First-principles data

compound; symmetry; system; method; remark; result
Zn2Si2PAs3; #5; +1% equibiaxial strain in (001); DD-RSH-CAM; -; calculated band gap 1.81 eV
Sc2ZnO4; R3m; -; r2SCAN; -; heat of formation -3.12 eV/atom
Ru3Ni3Ge2Si; #189; -; r2SCAN; -; "ρ_calc 9.696 g cm⁻³; mean nearest-neighbour distance 2.340 Å; unit-cell parameter a 5.873 Å; c-axis lattice parameter 3.741 Å; average nearest-neighbor distance at the 11-coordinate Ru site 2.687 Å"
Co2GaBiO6; R3; -; HSE06; not the ground state; magnetization M 0.40 μB/atom